Simulation summary

crystal  space group  theory  result
Tl2FeTiO6  R3, No. 146  r2SCAN+U  electronic density of states N(EF) with SO coupling 0.14 per eV per atom
Cs2RbSeF  P4/mmm, No. 123  r2SCAN+rVV10  electron effective mass in the ab plane 0.30 m0; electron mass parallel to the c-axis 0.43 m0
BaPdAgAu  R3m, No. 160  r²SCAN  volume per atom 25.8 A^3/atom
Rb6HCl2F3  C2/m, No. 12  r2SCAN+rVV10  main component Vzz of the EFG tensor at H 0.023 ×10²¹ V/m²; H-site field-gradient asymmetry parameter 0.76; unsigned quadrupole coupling constant (QCC) of H 0.0016 MHz; highest H NQR frequency 0.0015 MHz; main component Vzz of the EFG tensor at Cl 1.07 ×10²¹ V/m²; Cl-site field-gradient asymmetry parameter 0.22
La2Au2In  P4/mbm  r²SCAN  volume per atom 26.8 A^3/atom
C16H32In2N4  P-1  r2SCAN+rVV10  electron effective mass 5.50 m0
VMoMnFeAl  R3m, No. 160  r²SCAN  ΔEf -0.16 eV/atom
Cs3Na2I3Br2  I4/mmm  r2SCAN+rVV10  per-atom electron population of the occupied Cs(5p) states 6.0; occupied Cs 5p band center relative to the valence band maximum -7.17 eV; per-atom electron population of the occupied I(5p) states 5.7; occupied I 5p band center relative to the valence band maximum -0.57 eV; per-atom electron population of the occupied Br(4p) states 5.8; occupied Br 4p band center relative to the valence band maximum -1.55 eV